First-principles data

Ca$_2$HfO$_4$ [C2/m] was studied in DFT (r2SCAN), where its atomic volume equals 15.6 Å^3/atom.

Within PBE0, of the electrons alone, at long wavelengths, O$_3$SmTm [Pnma] is found to have an optical birefringence of 0.061 and a RI of 1.981.

huntite-type gadolinium gallium borate was studied in DFT (r2SCAN) (remark: the magnetic order is undecided), where its net spin moment equals 0.35 Bohr magnetons per atom.

Ca$_2$O$_3$Zn [Cmc2$_1$] was studied in DFT (r2SCAN), where its κ$_L$ along the highest-κ direction at room temperature (r2SCAN, BTE) equals 17.74 W/(m·K).

Al$_2$GeO$_4$ [Ama2] was studied in DFT (r2SCAN), where its density ρ equals 3.29 g/cm³, its formation energy ΔE$_{cp}$ relative to the most competing phases equals 139 meV atom⁻¹ and its cohesive energy of the solid equals 5.82 eV atom⁻¹.

pseudobrookite-type O$_5$Sc$_2$Ti was studied in hybrid DFT (HSE06), where its maximum directional lattice thermal conductivity κ$_{lat}$ at room temperature (BTE with HSE06 force constants) equals 9.43 W/(m·K).

AsCdPSi [I2$_1$2$_1$2$_1$] was studied in Boltzmann equation in the hybrid HSE06, where its fractional contribution of the wave-like channel to κ$_{ph}$ at room temperature (BTE, HSE06 force constants) equals 0.71 %, its anisotropy factor κ$_{lat}$(max)/κ$_{lat}$(min) at room temperature from the BTE with the HSE06 hybrid functional equals 1.08, its lattice thermal conductivity along the least conductive direction at room temperature (BTE, HSE06) equals 9.07 W/(m·K), its mean relative phonon linewidth at room temperature (BTE, HSE06) equals 0.96 % and its average lattice thermal conductivity at room temperature (HSE06) equals 9.45 W/(m·K).

AgGaSSe [Cc] was studied in DFT (r2SCAN), where its shear modulus μ equals 19 GPa and its modulus of elasticity in tension equals 51 GPa.

BeCu$_2$SiTe$_4$ [I$\bar{4}$] (temperature: 300, mass of: Cu, mass: 107.9) was studied in Boltzmann equation in r2SCAN+rVV10, with Cu's mass set to 107.9, where its share of κ$_{lat}$ due to interband phonon tunnelling at room temperature (r2SCAN, Boltzmann equation, mass substitution on one element) equals 0.77 %, its relative weight of four-phonon processes in the scattering of heat-conducting phonons at room temperature after changing the mass of one atomic species (r2SCAN Boltzmann transport) equals 11.8 %, its Λ$_{50}$ at room temperature (phonon BTE, r2SCAN, mass of one element changed) equals 169.3 nm, its κ$_{ph}$,a (300 K, r2SCAN BTE, modified mass for one atomic species) equals 7.65 W/(m·K), its phonon thermal conductivity along the b axis at room temperature from r²SCAN Boltzmann transport calculations with the mass of one atomic species modified equals 7.65 W/(m·K) and its lattice thermal conductivity along the c axis at room temperature (BTE, r2SCAN, one element's mass modified) equals 7.41 W/(m·K).

Ba4UN4 [C2] was studied in DFT (r2SCAN), where its calculated band gap equals 0.09 eV.

Within DFT (r2SCAN), the (151) surface of La2InN [Cmcm] is found to have a work function of 2.60 eV.

Within hybrid DFT (HSE06), Ca$_3$O$_{12}$SrTi$_4$ [Pm] is found to have a calculated band gap of 3.90 eV.

Within DFT (r2SCAN), the (100) surface of Sc6Ni2In [Immm] (no spin) is found to have a surface energy per unit area of 1.39 J m-2.

Cd$_5$OS$_4$ [I$\bar{4}$m2] was studied in hybrid DFT (HSE06), where its net spin moment equals 0.00 Bohr magnetons per atom.

wurtz-stannite CdLi$_2$S$_4$Sn was studied in Boltzmann equation in r2SCAN+rVV10, where its proportion of κ$_L$ due to wave-like phonon tunnelling at room temperature (Boltzmann equation, r2SCAN) equals 2.05 %, its ratio of the largest to the smallest principal lattice thermal conductivity at room temperature in r2SCAN with van der Waals interactions equals 2.38, its minimum over directions of the lattice thermal conductivity (LTC) at room temperature using r²SCAN with a dispersion correction equals 3.13 W/(m·K), its r2SCAN+vdW average phonon linewidth-to-frequency ratio at room temperature equals 1.3 % and its orientation-averaged phonon thermal conductivity at room temperature from r²SCAN Boltzmann transport calculations equals 5.31 W/(m·K).

AgInSSe [I2$_1$2$_1$2$_1$] was studied in HSE06 with spin-orbit coupling, where its calculated band gap equals 1.21 eV.

Within Boltzmann equation in r2SCAN+rVV10, with Sb's mass set to 74.9, InSbSeZn [R3m] (temperature: 300, mass of: Sb, mass: 74.9) (remark: without scattering by electrons) is found to have a κ$_l$,avg (300 K, BTE, r2SCAN, mass of one element modified) of 3.75 W/(m·K), a lattice thermal conductivity along the most conductive direction at room temperature (BTE, r2SCAN, atomic mass of one element changed) of 3.87 W/(m·K), a smallest principal component of the lattice thermal conductivity tensor at room temperature from the Boltzmann transport equation with r²SCAN and a modified mass for one element of 3.69 W/(m·K), a lattice thermal conductivity anisotropy κ$_{max}$/κ$_{min}$ at room temperature with one element's mass changed (BTE, r2SCAN) of 1.05, a mean phonon thermal conductivity of the isotopically pure crystal at room temperature from the Boltzmann transport equation in r2SCAN, with the mass of one element altered of 3.77 W/(m·K) and a κ$_{ph}$,a (300 K, r2SCAN BTE, modified mass for one atomic species) of 3.69 W/(m·K).

Within DFT (r2SCAN), O$_4$Pd$_3$Sr [Pm$\bar{3}$n] is found to have a net spin moment of 0.00 Bohr magnetons per atom.

Cd$_2$Se$_3$TeZn$_2$ [C2] was studied in DFT (r2SCAN), where its bulk modulus K equals 54 GPa.

B$_6$Ti$_5$ [Cmmm] was studied in DFT (r2SCAN), where its density ρ equals 4.59 g/cm³, its formation energy ΔE$_{cp}$ relative to the most competing phases equals 3 meV atom⁻¹, its cohesive energy of the solid equals 6.46 eV atom⁻¹ and its DOS at the Fermi level equals 0.36 per eV per atom.

In experiments on Mn2SiO4 (Pnma), the formation enthalpy is -413.5 kcal/mol (tephroite, 298 K). α-manganese orthosilicate was studied in DFT (r2SCAN), where its formation energy from the elements equals -2.42 eV atom⁻¹.

Within r2SCAN with the coupling to phonons, N$_4$NaZr$_3$ [Pm$\bar{3}$m] (spin-orbit: if heavy) is found to have a r2SCAN electronic specific heat coefficient γ, including any spin-orbit correction of 3.66 mJ/(mol K²).

CdIn2Po4 [I-4] was studied in r2SCAN+rVV10, where its atomic volume equals 37.8 Å^3/atom.

Within HSE06 fit to orders, Monte Carlo, CrKO$_7$V$_2$ [P2/c] (transition: either) is found to have a magnetic ordering temperature from HSE06 energy mapping of 8.0 K.